Compound & Space group & Functional & Formation energy [eV atom⁻¹] & measured \\
\hline
P$_{4}$O$_{6}$S & P2$_{1}$/c, no. 14 & r2SCAN+rVV10 & -1.56 & - \\
KTlF$_{3}$ & P-1, no. 2 & r2SCAN & -2.41 & - \\
PbIn$_{2}$ThTe$_{4}$ & P2/m, no. 10 & r2SCAN+rVV10 & -0.72 & - \\
Cs$_{2}$CuF$_{6}$ & I4/mmm, no. 139 & r2SCAN & -2.22 & - \\
MgZn$_{3}$Ga & P2$_{1}$/m, no. 11 & r2SCAN & -0.03 & - \\
Ba$_{9}$Nb$_{2}$(N$_{3}$)N$_{9}$ & P-1, no. 2 & r2SCAN & -0.93 & - \\
ordered Na$_{0.5}$Li$_{0.5}$Cl & P4/mmm, no. 123 & r2SCAN & -2.05 & - \\
Ta$_{5}$Nb$_{6}$Mo & Cmmm, no. 65 & r2SCAN & -0.01 & - \\
Ba9Ge3N2 & P-3m1 & r2SCAN & -0.58 & - \\
La6BiAs3Te2 & C2/m & r2SCAN+rVV10 & -1.79 & - \\
K2Cd2PuTe4 & C2/m & r2SCAN+rVV10 & -0.98 & - \\
Sr$_{8}$Al & I4/mmm, no. 139 & r2SCAN & 0.05 & - \\
Zr$_{4}$AgAuN$_{2}$ & Amm2, no. 38 & r2SCAN & -1.19 & - \\
MgAgIn$_{2}$ & R-3m, no. 166 & r2SCAN & -0.06 & - \\
C$_{4}$H$_{8}$Cl$_{4}$N$_{3}$O$_{2}$P$_{3}$ & Cc, no. 9 & r2SCAN+rVV10 & -0.57 & - \\
SrPd$_{6}$As$_{2}$ & P4/mmm, no. 123 & r2SCAN & -0.50 & - \\
La$_{2}$Ni$_{4}$CuAs$_{3}$ & P-4m2, no. 115 & r2SCAN & -0.81 & - \\
Mg$_{14}$CuZn & P-6m2, no. 187 & r2SCAN & 0.02 & - \\
Mn$_{7}$(PO$_{4}$)$_{6}$ & P-1, no. 2 & r2SCAN+U & -2.37 & - \\
CsLi$_{6}$TaO$_{6}$ & R-3m, no. 166 & r2SCAN & -2.35 & - \\
Pt(NH$_{3}$)$_{4}$Cl$_{2}$ & I4/mmm, no. 139 & r2SCAN+rVV10 & -0.55 & Pt(NH3)4Cl2 (phase not stated): formation enthalpy = -725.5 kJ/mol, or -0.3958 eV/atom \\
Sc$_{5}$NbZn$_{4}$ & P4/mmm, no. 123 & r2SCAN & -0.27 & - \\
Mn2NbSe6 & C2/m & r2SCAN+rVV10 & -0.75 & - \\
BaLu2O4 & Cmcm & r2SCAN & -3.53 & - \\